orthorhombic Cs2Li3MnO4 (No. 72)
functional: PBE+U
computed E_g sampled on the k-grid (possibly larger than the full-zone gap, set to 0 when less than 0.1 eV): 1.69 eV

hexagonal La3Co13B2 (No. 191)
functional: GGA-PBE
computed E_g sampled on the k-grid (possibly larger than the full-zone gap, set to 0 when less than 0.1 eV): 0.00 eV